Relaxed structures from a DFT study of cyclo[CCHCHCHCH] adsorbed on Si-terminated PtSi(011) (axes b < a < c) precovered with 15.8 Si per nm²

They can include metastable forms and reference structures, such as a clean host or a free molecule. Learned potentials proposed many of the starting structures, and made any amorphous part.

A slab (C5H4Pt48Si73), relaxed in rev-vdW-DF2 with the first 48 atoms held:
130
Lattice="13.2958 0 0 -5.9615 11.8844 0 0 0 27.5" pbc="T T F"
Si 6.135 1.099 6
Si 12.101 1.52 6
Si 1.321 4.07 6
Si 7.286 4.491 6
Si -3.494 7.041 6
Si 2.472 7.462 6
Si 4.988 10.012 6
Si -2.342 10.433 6
Pt 3.877 0.831 6.859
Pt 8.06 2.352 6.859
Pt -0.938 3.802 6.859
Pt 3.245 5.323 6.859
Pt 7.544 6.773 6.859
Pt -1.569 8.294 6.859
Pt 2.729 9.744 6.859
Pt 6.912 11.265 6.859
Pt 10.164 0.376 7.21
Pt 1.167 1.826 7.21
Pt 5.35 3.347 7.21
Pt 9.648 4.797 7.21
Pt 0.535 6.318 7.21
Pt 4.834 7.768 7.21
Pt -4.279 9.289 7.21
Pt 0.019 10.739 7.21
Si 7.906 0.108 8.069
Si 10.422 2.658 8.069
Si 3.091 3.079 8.069
Si 5.607 5.629 8.069
Si -1.723 6.051 8.069
Si 0.793 8.601 8.069
Si 6.758 9.022 8.069
Si -4.021 11.572 8.069
Si 4.608 0.151 9.099
Si 7.124 2.701 9.099
Si -0.206 3.122 9.099
Si 2.31 5.672 9.099
Si 8.275 6.093 9.099
Si -2.505 8.643 9.099
Si 3.461 9.065 9.099
Si 5.977 11.615 9.099
Pt 0.567 0.984 9.958
Pt 4.866 2.433 9.958
Pt 9.049 3.955 9.958
Pt 0.051 5.405 9.958
Pt 4.234 6.926 9.958
Pt 8.533 8.376 9.958
Pt -0.58 9.897 9.958
Pt 3.719 11.347 9.958
Pt 6.953 0.444 10.279
Pt 11.133 1.945 10.332
Pt 2.12 3.397 10.252
Pt 6.36 4.922 10.296
Pt -2.7 6.364 10.286
Pt 1.512 7.916 10.338
Pt 5.814 9.36 10.294
Pt -3.298 10.871 10.322
Si 4.086 4.64 11.023
Si 8.88 1.696 11.132
Si -1.924 4.248 11.133
Si 6.587 7.208 11.128
Si -0.755 7.641 11.1
Si 2.909 1.279 11.161
Si 1.782 10.207 11.186
Si 7.738 10.617 11.156
Si -0.44 1.27 12.187
Si 0.76 4.744 12.191
Si 3.23 7.208 12.183
Si 9.269 7.593 12.208
Si -1.565 10.243 12.198
Si 5.584 1.796 12.278
Si 8.078 4.249 12.302
Si 4.416 10.627 12.252
Pt 1.526 2.504 12.964
Pt 5.229 8.396 12.986
Pt 0.409 11.491 13.003
Pt 10.084 5.489 13.14
Pt -3.86 9.863 13.069
Pt 10.687 0.986 13.242
Pt 3.076 4.926 13.177
Pt 0.987 6.986 13.166
Pt -1.072 3.533 13.307
Pt 7.317 6.386 13.349
Pt -1.703 8.007 13.287
Pt 3.569 0.489 13.402
Pt 8.009 2.014 13.36
Pt 2.562 9.394 13.443
Pt 6.751 10.907 13.397
Pt 5.901 3.813 13.717
Si 4.931 6.143 14.114
Si 9.982 3.188 14.238
Si -0.965 5.825 14.233
Si 7.546 8.714 14.152
Si 0.201 9.308 14.188
Si 1.224 0.435 14.293
Si 3.716 2.81 14.255
Si 2.67 11.713 14.29
Si 5.461 0.144 15.239
Si 0.531 3.078 15.3
Si 4.202 8.555 15.327
Si -3.62 9.522 15.584
Si 10.992 0.374 15.682
Si 2.494 4.88 15.654
Si 10.073 5.602 15.671
Si 1.029 6.699 15.697
Si 5.97 10.081 15.727
Si 7.948 6.645 15.814
Si -1.649 8.332 15.844
Si -2.8 11.662 15.847
Si 5.896 2.538 15.868
Si 6.227 5.077 16.017
Si 8.173 1.98 16.056
Si 1.944 8.945 16.081
Si 4.293 6.442 16.47
Si -0.113 10.053 16.572
Si 1.829 1.501 16.681
Si 11.984 2.294 16.651
Si 3.626 3.017 16.698
Si 9.902 3.471 16.668
Si 7.746 8.823 16.75
Si 2.904 11.675 16.653
Si -1.112 6.205 16.768
C 0.684 1.09 18.069
C -0.485 1.975 18.393
H -0.24 3.002 18.722
H -4.83 10.908 18.666
C -5.479 11.781 18.731
C 11.984 1.185 19.322
C 6.596 11.839 19.494
H 11.068 1.549 19.786
H 6.198 11.024 20.096

A slab (C5H4Pt48Si73), relaxed in rev-vdW-DF2 with the first 48 atoms held:
130
Lattice="13.2958 0 0 -5.9615 11.8844 0 0 0 27.5" pbc="T T F"
Si 6.135 1.099 6
Si 12.101 1.52 6
Si 1.321 4.07 6
Si 7.286 4.491 6
Si -3.494 7.041 6
Si 2.472 7.462 6
Si 4.988 10.012 6
Si -2.342 10.433 6
Pt 3.877 0.831 6.859
Pt 8.06 2.352 6.859
Pt -0.938 3.802 6.859
Pt 3.245 5.323 6.859
Pt 7.544 6.773 6.859
Pt -1.569 8.294 6.859
Pt 2.729 9.744 6.859
Pt 6.912 11.265 6.859
Pt 10.164 0.376 7.21
Pt 1.167 1.826 7.21
Pt 5.35 3.347 7.21
Pt 9.648 4.797 7.21
Pt 0.535 6.318 7.21
Pt 4.834 7.768 7.21
Pt -4.279 9.289 7.21
Pt 0.019 10.739 7.21
Si 7.906 0.108 8.069
Si 10.422 2.658 8.069
Si 3.091 3.079 8.069
Si 5.607 5.629 8.069
Si -1.723 6.051 8.069
Si 0.793 8.601 8.069
Si 6.758 9.022 8.069
Si -4.021 11.572 8.069
Si 4.608 0.151 9.099
Si 7.124 2.701 9.099
Si -0.206 3.122 9.099
Si 2.31 5.672 9.099
Si 8.275 6.093 9.099
Si -2.505 8.643 9.099
Si 3.461 9.065 9.099
Si 5.977 11.615 9.099
Pt 0.567 0.984 9.958
Pt 4.866 2.433 9.958
Pt 9.049 3.955 9.958
Pt 0.051 5.405 9.958
Pt 4.234 6.926 9.958
Pt 8.533 8.376 9.958
Pt -0.58 9.897 9.958
Pt 3.719 11.347 9.958
Pt 6.945 0.457 10.291
Pt 11.152 1.96 10.287
Pt 2.11 3.393 10.284
Pt 6.351 4.931 10.293
Pt -2.678 6.388 10.336
Pt 1.51 7.91 10.269
Pt -3.301 10.874 10.281
Pt 5.827 9.367 10.376
Si 2.915 1.285 11.082
Si 8.881 1.7 11.129
Si -1.925 4.253 11.113
Si 4.089 4.619 11.094
Si 6.573 7.212 11.14
Si 1.751 10.209 11.075
Si -0.739 7.635 11.207
Si 7.728 10.635 11.246
Si -0.394 1.22 12.214
Si 0.729 4.644 12.194
Si 3.311 7.19 12.196
Si 9.274 7.554 12.204
Si -1.543 10.206 12.205
Si 4.434 10.501 12.2
Si 5.585 1.813 12.312
Si 8.044 4.261 12.277
Pt 10.584 0.876 12.933
Pt -3.91 9.832 12.931
Pt 0.914 6.894 12.975
Pt 1.522 2.559 13.083
Pt 0.413 11.503 13.054
Pt 3.574 0.481 13.237
Pt 10.122 5.535 13.234
Pt 5.257 8.44 13.226
Pt 2.473 9.302 13.197
Pt -1.216 3.384 13.267
Pt 3.129 5.007 13.274
Pt 7.311 6.345 13.328
Pt 8.018 2.048 13.374
Pt -1.687 8.058 13.506
Pt 6.758 10.971 13.687
Pt 5.883 3.766 13.905
Si -0.846 5.702 14.15
Si 2.694 11.627 14.133
Si 7.58 8.696 14.181
Si 0.265 9.302 14.222
Si 1.377 0.365 14.334
Si 3.704 2.773 14.269
Si 9.87 3.29 14.266
Si 5.006 6.125 14.282
Si 11.15 0.202 15.368
Si 2.388 6.086 15.435
Si -3.215 9.241 15.361
Si -0.275 11.789 15.4
Si 0.861 2.538 15.49
Si 2.264 8.502 15.649
Si -2.616 11.46 15.649
Si 11.832 2.397 15.674
Si 4.635 8.57 15.657
Si 9.975 5.456 15.765
Si 7.876 6.428 15.795
Si 8.286 1.849 15.99
Si 5.962 2.375 15.977
Si -1.251 8.319 16.118
Si 6.178 4.878 16.228
Si 6.329 10.126 16.155
Si -1.147 6.04 16.455
Si 3.092 11.512 16.465
Si 8.166 8.628 16.616
Si 3.545 2.537 16.652
Si 1.873 4.246 16.748
Si 4.459 6.442 16.672
Si 0.54 9.815 16.705
Si 9.966 3.34 16.81
Si 1.888 0.819 17.052
C -0.169 5.62 17.974
H 0.179 3.454 18.348
C 0.687 4.432 18.291
C 0.177 6.608 18.878
H -0.21 7.628 18.879
C 1.467 4.827 19.483
C 1.168 6.121 19.802
H 2.17 4.169 19.991
H 1.607 6.705 20.609

A slab (C5H4Pt48Si73), relaxed in rev-vdW-DF2 with the first 48 atoms held:
130
Lattice="13.2958 0 0 -5.9615 11.8844 0 0 0 27.5" pbc="T T F"
Si 6.135 1.099 6
Si 12.101 1.52 6
Si 1.321 4.07 6
Si 7.286 4.491 6
Si -3.494 7.041 6
Si 2.472 7.462 6
Si 4.988 10.012 6
Si -2.342 10.433 6
Pt 3.877 0.831 6.859
Pt 8.06 2.352 6.859
Pt -0.938 3.802 6.859
Pt 3.245 5.323 6.859
Pt 7.544 6.773 6.859
Pt -1.569 8.294 6.859
Pt 2.729 9.744 6.859
Pt 6.912 11.265 6.859
Pt 10.164 0.376 7.21
Pt 1.167 1.826 7.21
Pt 5.35 3.347 7.21
Pt 9.648 4.797 7.21
Pt 0.535 6.318 7.21
Pt 4.834 7.768 7.21
Pt -4.279 9.289 7.21
Pt 0.019 10.739 7.21
Si 7.906 0.108 8.069
Si 10.422 2.658 8.069
Si 3.091 3.079 8.069
Si 5.607 5.629 8.069
Si -1.723 6.051 8.069
Si 0.793 8.601 8.069
Si 6.758 9.022 8.069
Si -4.021 11.572 8.069
Si 4.608 0.151 9.099
Si 7.124 2.701 9.099
Si -0.206 3.122 9.099
Si 2.31 5.672 9.099
Si 8.275 6.093 9.099
Si -2.505 8.643 9.099
Si 3.461 9.065 9.099
Si 5.977 11.615 9.099
Pt 0.567 0.984 9.958
Pt 4.866 2.433 9.958
Pt 9.049 3.955 9.958
Pt 0.051 5.405 9.958
Pt 4.234 6.926 9.958
Pt 8.533 8.376 9.958
Pt -0.58 9.897 9.958
Pt 3.719 11.347 9.958
Pt 6.95 0.444 10.291
Pt 11.157 1.957 10.279
Pt 2.112 3.401 10.273
Pt 6.35 4.934 10.292
Pt -2.68 6.388 10.33
Pt 1.52 7.912 10.256
Pt -3.305 10.866 10.272
Pt 5.822 9.365 10.37
Si 2.907 1.277 11.077
Si 8.89 1.698 11.114
Si -1.921 4.254 11.101
Si 4.087 4.635 11.083
Si 6.568 7.215 11.146
Si 1.765 10.196 11.093
Si -0.741 7.637 11.193
Si 7.728 10.63 11.245
Si -0.388 1.22 12.208
Si 0.735 4.636 12.206
Si 3.298 7.134 12.246
Si 9.262 7.564 12.208
Si -1.53 10.194 12.201
Si 4.435 10.505 12.211
Si 5.64 1.801 12.281
Si 8.052 4.29 12.283
Pt 10.595 0.892 12.938
Pt 0.913 6.905 12.92
Pt -3.895 9.839 12.941
Pt 1.545 2.503 13.025
Pt 0.435 11.472 13.058
Pt 3.611 0.447 13.214
Pt 10.123 5.556 13.231
Pt 5.249 8.434 13.225
Pt 2.48 9.281 13.229
Pt 8.019 2.045 13.348
Pt -1.203 3.389 13.252
Pt 3.114 4.905 13.291
Pt 7.294 6.379 13.344
Pt -1.696 8.067 13.483
Pt 6.772 10.982 13.662
Pt 5.957 3.827 13.882
Si -0.824 5.718 14.131
Si 2.713 11.637 14.136
Si 3.839 2.697 14.159
Si 9.879 3.306 14.235
Si 7.582 8.713 14.19
Si 0.282 9.255 14.233
Si 1.376 0.399 14.316
Si 4.936 6.117 14.31
Si 11.207 0.286 15.372
Si -3.225 9.335 15.39
Si -0.347 11.851 15.356
Si 0.932 2.572 15.595
Si 2.291 4.514 15.562
Si 4.652 8.656 15.632
Si 11.893 2.491 15.653
Si 9.983 5.521 15.746
Si -2.695 11.579 15.717
Si 7.872 6.486 15.814
Si 2.282 8.741 15.767
Si 5.98 2.382 15.903
Si 8.306 1.896 15.971
Si -1.239 8.403 16.113
Si 6.348 10.191 16.137
Si 6.191 4.92 16.286
Si -1.143 6.119 16.435
Si 3.157 11.591 16.471
Si 3.646 2.739 16.573
Si 8.164 8.684 16.633
Si 2.215 6.523 16.696
Si 0.468 9.993 16.722
Si 9.979 3.393 16.765
Si 4.594 6.603 16.763
Si 2.054 1.108 17.225
C -0.103 5.585 17.877
C 1.098 6.397 18.305
H -0.732 3.555 18.438
C -0.038 4.388 18.556
H 0.896 7.443 18.592
C 1.77 5.561 19.32
C 1.101 4.375 19.439
H 2.666 5.864 19.859
H 1.377 3.543 20.085

A slab (C5H4Pt48Si73), relaxed in rev-vdW-DF2 with the first 48 atoms held:
130
Lattice="13.2958 0 0 -5.9615 11.8844 0 0 0 27.5" pbc="T T F"
Si 6.135 1.099 6
Si 12.101 1.52 6
Si 1.321 4.07 6
Si 7.286 4.491 6
Si -3.494 7.041 6
Si 2.472 7.462 6
Si 4.988 10.012 6
Si -2.342 10.433 6
Pt 3.877 0.831 6.859
Pt 8.06 2.352 6.859
Pt -0.938 3.802 6.859
Pt 3.245 5.323 6.859
Pt 7.544 6.773 6.859
Pt -1.569 8.294 6.859
Pt 2.729 9.744 6.859
Pt 6.912 11.265 6.859
Pt 10.164 0.376 7.21
Pt 1.167 1.826 7.21
Pt 5.35 3.347 7.21
Pt 9.648 4.797 7.21
Pt 0.535 6.318 7.21
Pt 4.834 7.768 7.21
Pt -4.279 9.289 7.21
Pt 0.019 10.739 7.21
Si 7.906 0.108 8.069
Si 10.422 2.658 8.069
Si 3.091 3.079 8.069
Si 5.607 5.629 8.069
Si -1.723 6.051 8.069
Si 0.793 8.601 8.069
Si 6.758 9.022 8.069
Si -4.021 11.572 8.069
Si 4.608 0.151 9.099
Si 7.124 2.701 9.099
Si -0.206 3.122 9.099
Si 2.31 5.672 9.099
Si 8.275 6.093 9.099
Si -2.505 8.643 9.099
Si 3.461 9.065 9.099
Si 5.977 11.615 9.099
Pt 0.567 0.984 9.958
Pt 4.866 2.433 9.958
Pt 9.049 3.955 9.958
Pt 0.051 5.405 9.958
Pt 4.234 6.926 9.958
Pt 8.533 8.376 9.958
Pt -0.58 9.897 9.958
Pt 3.719 11.347 9.958
Pt 2.122 3.405 10.228
Pt 6.952 0.448 10.282
Pt 11.129 1.952 10.342
Pt 6.354 4.92 10.31
Pt -2.695 6.359 10.29
Pt 1.508 7.919 10.333
Pt 5.815 9.354 10.284
Pt -3.288 10.871 10.325
Si 4.079 4.645 11.035
Si 8.877 1.701 11.145
Si 6.603 7.2 11.137
Si -0.756 7.639 11.102
Si 7.75 10.608 11.107
Si 2.9 1.288 11.175
Si -1.918 4.248 11.171
Si 1.767 10.212 11.193
Si -0.444 1.28 12.171
Si 0.768 4.744 12.205
Si 3.225 7.225 12.17
Si 9.287 7.596 12.222
Si -1.589 10.254 12.205
Si 4.383 10.626 12.241
Si 5.54 1.802 12.278
Si 8.091 4.251 12.3
Pt 1.552 2.544 12.928
Pt 5.235 8.386 12.951
Pt 0.347 11.512 13.01
Pt -3.854 9.89 13.092
Pt 10.673 0.975 13.23
Pt 3.105 4.97 13.21
Pt 10.083 5.461 13.17
Pt 0.992 6.984 13.158
Pt -1.713 7.994 13.288
Pt 6.732 10.867 13.29
Pt 7.992 2.014 13.372
Pt -1.045 3.533 13.376
Pt 7.353 6.412 13.38
Pt 2.552 9.392 13.443
Pt 3.5 0.529 13.464
Pt 5.894 3.834 13.63
Si 4.953 6.212 14.127
Si -0.957 5.825 14.244
Si 7.574 8.736 14.163
Si 0.182 9.318 14.171
Si 1.117 0.414 14.277
Si 3.685 2.851 14.266
Si 9.996 3.156 14.273
Si 2.6 11.71 14.3
Si 0.275 2.5 15.233
Si 5.36 0.181 15.254
Si 4.198 8.592 15.294
Si -3.646 9.636 15.641
Si 10.84 0.308 15.654
Si 2.861 5.151 15.729
Si 10.161 5.547 15.737
Si 1.009 6.599 15.698
Si 5.967 10.09 15.656
Si 5.95 2.576 15.783
Si 8.09 6.715 15.831
Si -1.676 8.405 15.824
Si 6.384 5.137 15.884
Si -2.942 11.814 15.927
Si 8.186 1.975 16.081
Si 1.901 8.879 16.05
Si 4.556 6.595 16.552
Si -0.116 10.08 16.57
Si 3.796 3.189 16.68
Si 9.947 3.409 16.717
Si 2.781 11.632 16.661
Si 1.958 1.842 16.822
Si 11.9 2.029 16.808
Si -1.118 6.331 16.84
Si 7.731 8.881 16.793
C -0.419 1.315 18.226
C 0.995 1.751 18.512
C 12.683 0.131 18.902
H 1.09 2.796 18.859
H 5.812 11.413 18.867
C 1.531 0.732 19.441
C -5.386 11.661 19.642
H 2.529 0.762 19.875
H -5.277 10.766 20.253
